Calculated properties

- Y2ScNi [Pnma], (010) surface: r2SCAN meta-GGA r2SCAN molecular adsorption energy of CH4 -0.16 eV
- CaHg2Cl6 [No. 136]: HSE06 hybrid DFT theoretical bandgap 2.82 eV
- Ba12Mg2ZrAs8Se4 [P2]: r2SCAN+rVV10 E_f -1.60 eV per atom
- Y2O2Te [No. 164]: G0W0 with spin-orbit coupling theoretical bandgap 1.72 eV
- Yb3LuNiCu3Sn4 [No. 26]: r2SCAN meta-GGA (remark: the magnetic order is undecided) total magnetic moment per atom 0.00 μ_B/atom
- CaCu9In2(201) surface [No. 127]: r2SCAN meta-GGA E_surf 1.35 J m⁻²
- GaVO4 [No. 137]: r2SCAN meta-GGA shear elastic modulus 53 GPa, modulus of elasticity in tension 144 GPa
- CsGaC9Te2 [P21/c]: r2SCAN+rVV10 E_f -0.23 eV per atom